{"formula": "amorphous HfO2 with 6.7 OH per nm²", "case": "reaction O-H* + Ru(PhEt)(Et-chd) → O-Ru(PhEt)(Et-chd·H)* (Ru(PhEt)(Et-chd) = (1-ethyl-1,4-cyclohexadiene)(ethylbenzene)ruthenium), 1.19 nm² cell", "xc": "optB88-vdW//r2SCAN+rVV10", "remark": "not checked against measurements; a structure isn't fully relaxed; one patch of a glass that a learned potential made", "ΔE_rxn (separated reactants → adsorbed products) [eV]": -1.10}